DFT results

bare Cu(111) surface, H2O adsorbed on a full inhibitor layer of thiophene (bound by thiophene → C4H3S* + ½ H2; 4.7 per nm²), 1.48 nm² surface unit cell
functional: r2SCAN+rVV10
remark: this method missed its lab check on layers' densities and losses; includes a rearrangement of the surface; the reference surface relaxed to a lower form
molecular adsorption energy, E(surface + molecule) − E(surface) − E(molecule): -0.28 eV

pristine Si–Co–Si trilayer-terminated CoSi2(111), MoF6 adsorbed, 1.10 nm² surface unit cell
functional: RPBE//r2SCAN+rVV10
remark: not checked against measurements; includes a rearrangement of the surface; the adsorbed molecule has a nearly broken bond
molecular adsorption energy, E(surface + molecule) − E(surface) − E(molecule): -0.63 eV

bare Mo(110) surface, AlCl3 adsorbed on a full inhibitor layer of butanethiol (bound by BuSH → C4H9S* + ½ H2; 5.9 per nm²), 1.54 nm² surface unit cell
functional: optB88-vdW//r2SCAN+rVV10
remark: not checked against measurements
molecular adsorption energy, E(surface + molecule) − E(surface) − E(molecule): -0.55 eV

methyl-functionalized amorphous SiO2 (model of SiOCH) with 2.8 Si-CH3/nm² and 1.4 OH/nm², (1,3-cyclohexadiene)(methylcyclopentadienyl)iridium adsorbed, 1.45 nm² surface unit cell
functional: ωB97M-V//r2SCAN+rVV10
remark: not checked against measurements; one patch of a glass that a learned potential made; the slab may have a lower form
molecular adsorption energy, E(surface + molecule) − E(surface) − E(molecule): -0.88 eV

θ-TaN(0001), with a full layer of NH in the places of the next N, tetrakis(dimethylamido)hafnium adsorbed, 0.89 nm² cell
functional: rev-vdW-DF2//r2SCAN+rVV10
remark: not checked against measurements; a structure isn't fully relaxed; its electronic state is in doubt
molecular adsorption energy, E(surface + molecule) − E(surface) − E(molecule): -0.79 eV

Si(100)-2×1:Cl, with a single Cl on every dimer atom, (1-ethyl-1,4-cyclohexadiene)(ethylbenzene)ruthenium adsorbed, 1.18 nm² surface unit cell
functional: r2SCAN+rVV10
remark: not checked against measurements; an electron probably moves on adsorption; crowded by its periodic images
molecular adsorption energy, E(surface + molecule) − E(surface) − E(molecule): -0.74 eV

clean TiN (100) facet, dicobalt hexacarbonyl tert-butylacetylene adsorbed, 1.16 nm² surface unit cell
functional: r2SCAN+rVV10
remark: not checked against measurements; the adsorbed molecule has a nearly broken bond
molecular adsorption energy, E(surface + molecule) − E(surface) − E(molecule): -2.86 eV

bare amorphous HfO2, Mo(CO)6 adsorbed, 1.19 nm² cell
functional: ωB97M-V//r2SCAN+rVV10
remark: not checked against measurements; one patch of a glass that a learned potential made
molecular adsorption energy, E(surface + molecule) − E(surface) − E(molecule): -1.22 eV

hydroxylated rutile SnO2(110), with 4.7 terminal OH and 4.7 bridging OH per nm², tricarbonyl(trimethylenemethane)ruthenium adsorbed on a full inhibitor layer of (dimethylamino)trimethylsilane (bound by SiMe3(NMe2) + H* → SiC3H9* + C2H7N; 2.3 per nm²), less one molecule per cell,, 1.29 nm² surface unit cell
functional: optB88-vdW//r2SCAN+rVV10
remark: not checked against measurements; sensitive to the slab's thickness
molecular adsorption energy, E(surface + molecule) − E(surface) − E(molecule): -0.88 eV

amorphous Si3N4 with 4.3 NH2 and 4.3 NH per nm², bis(ethylcyclopentadienyl)ruthenium adsorbed on a full inhibitor layer of octylphosphonic acid (bound by OctPO3H2 + NH2* → PC8H18O3* + NH3; 4.3 per nm²), 1.16 nm² cell
functional: rev-vdW-DF2//r2SCAN+rVV10
remark: not checked against measurements; one patch of a glass that a learned potential made; the slab has a lower form
molecular adsorption energy, E(surface + molecule) − E(surface) − E(molecule): -0.53 eV

bare Rh(111) surface, HfCl4 adsorbed on a full inhibitor layer of (dimethylamino)trimethylsilane (bound by SiMe3(NMe2) → SiC5H14N* + ½ H2; 2.0 per nm²), less one molecule per cell,, 0.99 nm² surface unit cell
functional: optB88-vdW//r2SCAN+rVV10
remark: not checked against measurements; its electronic state is in doubt; r2SCAN+rVV10's magnetism here may be an artefact
molecular adsorption energy, E(surface + molecule) − E(surface) − E(molecule): -2.03 eV

bare W(110) surface, tris(dimethylamino)silane adsorbed on a full inhibitor layer of aniline (bound by aniline → C6H6N* + ½ H2; 2.7 per nm²), less one molecule per cell,, 1.48 nm² surface unit cell
functional: r2SCAN+rVV10
remark: not checked against measurements
molecular adsorption energy, E(surface + molecule) − E(surface) − E(molecule): -1.11 eV

GaN(0001), with OH on three in four of the top Ga atoms and H2O on the rest, tetrakis(dimethylamido)hafnium adsorbed, 1.05 nm² cell
functional: rev-vdW-DF2//r2SCAN+rVV10
remark: not checked against measurements; a lower, reacted state exists; the polar slab has an unscreened field; the slab has a lower form
molecular adsorption energy, E(surface + molecule) − E(surface) − E(molecule): -0.78 eV

disordered RuO2 layer on Ru(0001), with 3.8 OH per nm² (a model of ruthenium's native oxide), carrying the product of MoCl5 → MoCl4* + Cl*, H2 adsorbed, 1.57 nm² cell
functional: r2SCAN+rVV10
remark: not checked against measurements; a structure isn't fully relaxed; one patch of a glass that a learned potential made; the precursor's own reaction is doubtful
molecular adsorption energy, E(surface + molecule) − E(surface) − E(molecule): -0.06 eV

a-Al2O3 slab with 7.2 surface OH per nm², bis(acetylacetonato)dioxomolybdenum adsorbed on a full inhibitor layer of acetylacetone (enol) (bound by Hacac + OH* → C5H7O2* + H2O; 3.6 per nm²), less one molecule per cell,, 1.11 nm² surface unit cell
functional: HSE06-D3(BJ)//r2SCAN+rVV10
remark: not checked against measurements; crowded by its periodic images; one patch of a glass that a learned potential made; the slab has a lower form
molecular adsorption energy, E(surface + molecule) − E(surface) − E(molecule): -1.11 eV

bare Ru(0001) surface, tricarbonyl(trimethylenemethane)ruthenium adsorbed on a full inhibitor layer of 1-octanethiol (bound by OctSH → C8H17S* + ½ H2; 5.7 per nm²), 1.57 nm² surface unit cell
functional: optB88-vdW//r2SCAN+rVV10
remark: not checked against measurements
molecular adsorption energy, E(surface + molecule) − E(surface) − E(molecule): -0.42 eV